DFT results

Task: estimate the HSE06-D3(BJ)//r2SCAN+rVV10 result for the reaction O-H* + AlMe2(OiPr) → O-AlMe2* + iPrOH (first ligand exchange) on α-cristobalite SiO2(101) with 4.9 single silanols per nm² (1.63 nm² cell) (remark: r2SCAN+rVV10 missed its lab check on barriers).
Answer: forward barrier from the adsorbed state 0.26 eV, energy of the activated complex with the isolated reactants taken as zero -1.35 eV, back-reaction barrier from the surface-bound products 0.82 eV and overall barrier height including desorption, max(Ej − Ei) over all states i and later states j 1.31 eV